formula  system  method  remark  back bonds broken per computational cell
initially bare tetragonal SrTiO3(001), SrO-ended, after replacing 7.4 O per nm² by S  1.21 nm² cell  r²SCAN+rVV10  a rebuilt layer, which a real surface needn't reach  3
F-covered Ir(100) at a coverage of 3.4 F atoms/nm², starting from the clean surface  lateral cell area of 1.18 nm²  r²SCAN+rVV10  -  0
O-covered Au(111) at a coverage of 27.5 O atoms/nm², starting from the clean surface  lateral cell area of 0.87 nm²  r²SCAN+rVV10  a rebuilt layer, which a real surface needn't reach  50
F-modified m-ZrO2(001) with 7.5 nm⁻² bridge-bonded F, after 2:1 F-for-O substitution of 0.9 O nm⁻²  lateral cell area of 1.07 nm²  r²SCAN+rVV10  a rebuilt layer, which a real surface needn't reach  2
O-covered InP(110) at a coverage of 4.1 O atoms/nm², starting from the clean surface  lateral cell area of 1.47 nm²  r²SCAN+rVV10  a rebuilt layer, which a real surface needn't reach  7
F-covered Ag(100) at a coverage of 18.1 F atoms/nm², starting from the clean surface  lateral cell area of 1.33 nm²  r²SCAN+rVV10  a rebuilt layer, which a real surface needn't reach  104
2×1 dimer-reconstructed (100) face of Si0.5Ge0.5, with one H bonded to each dimer atom, once it has adsorbed 6.5 × 10¹⁴ O cm⁻²  lateral cell area of 1.23 nm²  r²SCAN+rVV10  a rebuilt layer, which a real surface needn't reach; one random arrangement of the alloy  13
rearranged form of amorphous Si3N4 with F and NH, after adsorbing 0.9 HF per nm²  lateral cell area of 1.16 nm²  r²SCAN+rVV10  a rebuilt layer, which a real surface needn't reach; one patch of a glass that a learned potential made  8
F-substituted (6.1 N per nm², 3 F per N removed) GaN(10-10) with one F atop each top Ga and one H atop each top N  lateral cell area of 0.99 nm²  r²SCAN+rVV10  -  0
H-terminated Ge(100)-(2×1), one H per dimer atom, after substituting Cl for 6.3 H per nm²  lateral cell area of 1.28 nm²  r²SCAN+rVV10  -  0
rearranged form of fluorinated α-Al2O3(1-102), with terminal F and bridging F, after replacing 4.9 O per nm² by 2 F each  lateral cell area of 1.22 nm²  r²SCAN+rVV10  a rebuilt layer, which a real surface needn't reach  12
GeO2(110) (rutile, fluorinated, 5.6 terminal + 5.6 bridging F per nm²) after 1:2 replacement of O by F at 1.9 O sites per nm²  lateral cell area of 1.07 nm²  r²SCAN+rVV10  a rebuilt layer, which a real surface needn't reach; sensitive to the slab's thickness  8
Si(110), with one H on each top Si atom, after adsorbing 1.6 HF per nm²  1.25 nm² cell  r²SCAN+rVV10  a rebuilt layer, which a real surface needn't reach  3
F-substituted hexagonal La2O3(0001), initially bare, with 7.5 O per nm² each swapped for 2 F  lateral cell area of 1.20 nm²  r²SCAN+rVV10  a rebuilt layer, which a real surface needn't reach  12
initially bare m-WO3(001) at an oxygen replacement density of 3.7 nm⁻², with 2 Cl taking the place of each O  lateral cell area of 1.08 nm²  r²SCAN+rVV10  -  0
initially bare ZrN(100), after adsorbing 4.8 F per nm²  0.84 nm² cell  r²SCAN+rVV10  -  0